DFT results

BaO4Br2 (Ccce) | r2SCAN+D3(BJ)-ATM | E_form -0.94 eV atom⁻¹
Ta2WMoC4 (Amm2) | HSE06 (remark: doubtful: it includes the strain energy of another functional's geometry) | E_form -0.21 eV atom⁻¹
Pb2ClF5 (I4mm) | vdW-DF (remark: doubtful: it relaxed to a cell whose proportions differ from the given one's by over 8%) | E_form -1.99 eV atom⁻¹
SrZn3Al4 (P4/mmm) | LDA | E_form -0.21 eV atom⁻¹
SrCa3Hg2Ge2 (P-4m2) | HSE06 | E_form -0.59 eV atom⁻¹
Ba2AgCu (P4/mmm) | LDA | E_form -0.03 eV atom⁻¹
Au5Pd (P4/mmm) | PBEsol | E_form -0.04 eV atom⁻¹
CdAl4Sb4Se (R3m) | r²SCAN | E_form -0.38 eV atom⁻¹